Simulation summary

Within SevenNet-l3i5 (machine-learned potential), Ta4CN (I-4m2) is found to have a lowest optical phonon frequency at Γ (imaginary shown as negative) of 103.6 cm-1.
Within PBEsol, MoRuIrO6 (P3m1) (-1% biaxial strain in the (0001) plane) is found to have a lowest optical phonon frequency at Γ (imaginary shown as negative) of 150.2 cm-1.
Rb2Cu2TeSe (Amm2) was studied in r²SCAN+D3(BJ), where its lowest optical phonon frequency at Γ (imaginary shown as negative) equals 17.30 cm-1, its average ε_∞ equals 4.426 and its directionally averaged long-wavelength refractive index equals 2.104.
Within PBEsol, MgCN2 (R-3m) is found to have a lowest optical phonon frequency at Γ (imaginary shown as negative) of 256.4 cm-1, a mean phonon thermal conductivity κ_ph at a temperature of 300 K of 23.97 W/(m·K), a phonon thermal conductivity κ_ph in the plane normal to c at room temperature of 22.65 W/(m·K), a c-axis lattice thermal conductivity at room temperature of 26.61 W/(m·K) and an orientation-averaged phonon thermal conductivity at room temperature for isotopically pure material of 24.71 W/(m·K).
Within PBEsol, RbCdP (P4/nmm) is found to have a lowest optical phonon frequency at Γ (imaginary shown as negative) of 71.25 cm-1.
Within r²SCAN, Ca3SeC3 (P-6m2) (-2.25% uniaxial strain along [0001]) is found to have a lowest optical phonon frequency at Γ (imaginary shown as negative) of 87.96 cm-1.
Ta4Mo (C2/m) was studied in EAM (force field), where its lowest optical phonon frequency at Γ (imaginary shown as negative) equals 78.53 cm-1.
ZnBi2F8 (C2/m) was studied in SevenNet-l3i5 (machine-learned potential), where its lowest optical phonon frequency at Γ (imaginary shown as negative) equals 68.76 cm-1.